When nitrogen substituting for oxygen near the interface of amorphous Al₂O₃ on amorphous InGaZn₄O₇ (mixed Al/Zn coordination (2 Al, 1 Zn), 0.8 Å inside a-Al₂O₃ from interface 1) is calculated with HSE06 hybrid DFT (remark: one site in one model; this method missed its lab check), the vertical charge transition level above the VBM of amorphous InGaZn₄O₇ (charge -1 → 0) is 0.92 eV, the relaxation energy after the vertical transition from charge -1 to 0 is 1.30 eV and the ΔQ between the relaxed geometries of charge states 0 and -1 is 3.0 amu^½ Å.